Q: What does transition-state theory on optB88-vdW//r2SCAN+rVV10 give for the reaction C4H12NSi* + H2O → C4H13NOSi + H* at a full inhibitor layer of bis(dimethylamino)dimethylsilane (bound by SiMe2(NMe2)2 + H* → SiC4H12N* + C2H7N; 2.1 per nm²) on amorphous SiO$_2$ with 4.1×10¹⁴ OH/cm² (1.45 nm² cell, gas at 10 Pa) (remark: r2SCAN+rVV10 missed its lab check on layers' densities and losses; one patch of a glass that a learned potential made; the slab has a lower form)?
A: The activation energy for reaction out of the adsorbed state from the Arrhenius equation at 250 °C is 1.57 eV, the log10[k(250 °C)/s⁻¹] for the adsorbed precursor state reacting is -2.8, the log10 of the backward rate constant (s⁻¹) at 250 °C is 1.2, the 250 °C desorption rate constant of the gaseous product, as log10(k/s⁻¹) is 11.5 and the log10 of the reaction probability at 250 °C is -14.1.

Q: What does a collision-limit estimate on CCSD(T)//PBE0-D3(BJ) give for the gas-phase reaction AsMe2(CF3) → AsMe2 + CF3 (remark: not checked against measurements)?
A: The log10(k∞,max/s⁻¹) at 200 °C is -12.0, the log10(k∞,max/s⁻¹) at 300 °C is -6.6 and the log10(k∞,max/s⁻¹) at 400 °C is -2.8.

Q: What does r2SCAN+rVV10//rev-vdW-DF2 give for Al(N(CH$_3$)$_2$)2I* → Al(N(CH$_3$)$_2$)2* + I* on the Al-terminated θ-CuAl$_2$(001) surface (remark: this method puts whole depositions too far uphill)?
A: The ΔE$_r$ (each adsorbed species calculated separately) is 0.44 eV.

Q: What does optB88-vdW//rev-vdW-DF2 give for the reaction MoCp(CO)2(NO)* → Mo(CO)2(NO)* + (Cp)* on Mo(110) precovered with 1.1 (Cp) per nm² (1.75 nm² cell) (remark: the same calculation in rev-vdW-DF2 missed its lab check on clean surfaces' barriers; DFT didn't follow the whole path)?
A: The TS energy vs. gas-phase reactant is -3.40 eV.

Q: What does PBEsol on HSE06 geometries give for a Si dangling bond (backed by three Si, a centre of the Pb family) (charge +1; 1.2 Å into the Si from the Si/SiO2 interface at the channel's lower face; nearest its centre are Si at 0.0 Å, Si at 2.3 Å and Si at 2.3 Å) in a stack of HfO$_2$ on SiO$_2$/Si(110) (remark: atoms' shifts narrowly missed their lab check; one small model of the interface)?
A: The change in initial-state Si 2p binding energy caused by the defect at one atom 0.0 Å from its centre is 1.35 eV, the initial-state Si 2p core-level shift (CLS) in binding energy due to the defect for a single atom at 2.3 Å from its centre (lower in value of 2 inequivalent sites there) is 0.48 eV, the defect-induced Si 2p BE shift without final-state effects (mean of 2 atoms 2.3 Å from the defect center, higher signed value of the 2 site types there) is 0.59 eV, the change in initial-state O 1s binding energy caused by the defect at one atom 3.1 Å from its centre is 0.40 eV, the change in initial-state O 1s binding energy caused by the defect at one atom 3.3 Å from its centre is 0.45 eV and the change in initial-state O 1s binding energy caused by the defect at one atom 3.4 Å from its centre is 0.35 eV.

Q: What does LAK on r2SCAN geometries give for an O atom (bonded to 2 In and 2 Zn; 3.63 Å from the defect) at an O vacancy holding two H (charge +2; as one H on metal and a hydroxyl; the missing O was bonded to 2 In and 2 Zn; nearest metals Zn at 1.9 Å, In at 2.0 Å, In at 2.3 Å, Zn at 3.0 Å and Zn at 3.5 Å) in amorphous indium zinc oxide with an atomic In:Zn ratio of 1:2 (remark: such values missed their lab check; a learned potential made the glass)?
A: The NQCC C_Q for ¹⁷O is 2.25 MHz.

Q: What does r²SCAN give for polar orthorhombic (Pca21) ZrO2 with Al on 6.25% of the cation sites and compensating vacancies on 1.56% of the O sites (clamped to the polar phase's (111) plane at 0% biaxial strain, in its own lowest orientation, one quasi-random Zr30Al2O63 cell) (remark: not checked against measurements)?
A: The minimum pseudocubic lattice parameter is 5.054 Å, the b$_{pc}$ (a$_{pc}$ ≤ b$_{pc}$ ≤ c$_{pc}$) is 5.072 Å and the long-axis lattice parameter of the pseudocubic cell is 5.285 Å.

Q: What does r2SCAN on HSE06 geometries give for yttrium incorporated on the silicon sublattice (YSi) in 4H-SiC (4H polytype, charge 0, spin 1/2, on the quasi-cubic site of Si, about Cs symmetry, nucleus: C with 4 Si at 1.86 to 1.89 Å, 2.91 Å from the atom with the most spin, mean of 2 alike) (remark: in a test radical the isotropic part was over 25% off the all-electron value)?
A: The carbon-13 contact hyperfine coupling is 4.18 MHz and the dipolar ¹³C hyperfine coupling constant T (A∥ = a$_{iso}$ + 2T) is 1.94 MHz.

Q: What does r2SCAN ΔSCF on r2SCAN+rVV10 geometries give for a C atom (bonded to 2 H, O and C) of intact adsorbed EtOH on adsorbate-free Rh (111) facet (coverage 1.01 per nm²) (remark: not checked against measurements)?
A: The core-level C 1s binding-energy shift (relative to C bonded to 2 H, O and C in gaseous EtOH, after adding the adsorbate-free surface's work function) is -0.98 eV, the initial-state part of the C 1s shift (relative to C bonded to 2 H, O and C in gaseous EtOH, after adding the adsorbate-free surface's work function) is 1.48 eV and the final-state (screening) part of the C 1s shift (relative to C bonded to 2 H, O and C in gaseous EtOH, after adding the adsorbate-free surface's work function) is -2.46 eV.

Task: estimate the HSE result for wurtzite AlN with Ca on 16.7% of the cation sites and Si on 16.7% of the cation sites (stress-free, one quasi-random Al32Ca8Si8N48 cell, single domain) (remark: the same calculation in r2SCAN+rVV10 missed its lab check; functionals disagree widely).
Answer: piezoelectric modulus d$_{33}$ 4.5 pm/V and d$_{33,f}$ with in-plane substrate clamping, along c 2.77 pm/V

Q: What does r2SCAN+rVV10 give for Sc,F-codoped polar orthorhombic HfO$_2$ (Pca2₁) with Sc on 12.5% of cation sites and F on 6.25% of anion sites (stress-free, one quasi-random Hf28Sc4O60F4 cell, uniform polarization reversal with the polar and spacer layers swapping roles)?
A: The average anion displacement relative to the cations is 0.553 Å and the average dynamical charge per anion along the switching path is -1.88 e.

Task: estimate the r2SCAN+rVV10 result for BuNH2 adsorbed on hydroxylated monoclinic HfO2(-111), with 2.3 terminal OH and 2.3 bridging OH per nm² (coverage 0.76 per nm², intact).
Answer: energy cost of deforming the surface to its adsorbed geometry 0.23 eV, deformation energy of the adsorbate 0.12 eV, adsorbate-surface interaction energy E$_{int}$ at the adsorbed geometry -2.11 eV and adsorption energy contribution from nonlocal vdW correlation -0.45 eV